DFT results

Pd3B (palladium boride) in P6322 | PET-OMAD-S (machine-learned potential) | K_0 194 GPa
Ca2 Cl3 O2 in C2/m | MACE-MPA-0 (machine-learned potential) (remark: doubtful: it relaxed to a cell whose proportions differ from the given one's by over 8%) | K_0 24 GPa
ordered Sr0.25Ca0.75PdAg in Pmm2 | PET-OMat-S (machine-learned potential) | K_0 71 GPa
Al4SeS3Te2 in Cm | r2SCAN | K_0 30 GPa
Nb-Ni-Al compound NbNiAl2 in I-4m2 | PET-OMat-S (machine-learned potential) | K_0 135 GPa
La3BiTe2 (lanthanum bismuth telluride) in C2/m | PET-OMAD-S (machine-learned potential) (remark: doubtful: this method may have relaxed the cell to another structure than the given one) | K_0 54 GPa
Ba-Au-Ga-Al compound BaAu2GaAl in I-4m2 | PET-OMAD-S (machine-learned potential) | K_0 67 GPa
LaCuAlSi2 (lanthanum copper aluminum silicide) in I-4m2 | PBEsol | K_0 102 GPa